Simulation summary

With r2SCAN+rVV10, we obtain for PSe(001) (space group No. 14) (P-terminated, with Se beneath, from the bulk band edges) a conduction band minimum below the vacuum level of 3.5 eV.
With HSE06, we obtain for Sr₂LaTa₃O₁₁(010) (space group No. 71) (terminated by half a layer of O, with half a layer of O and Sr₂LaTa₃O₃ beneath, from the bulk band edges) a conduction band minimum below the vacuum level of 3.6 eV.